{"compound": "Zr2Pd3Al", "space_group": "P63/mmc", "method": "DFT (r2SCAN)", "permittivity at 633 nm (ε1)": -3.7, "permittivity at 633 nm (ε2)": 20}